DFT results

crystal	space group	functional	volume [Å³/atom]
rhombohedral Pd2Pt3	R-3m	MACE-MPA-0 (machine-learned potential)	16
tetragonal LuNbO4	P-4m2	MACE-MPA-0 (machine-learned potential)	11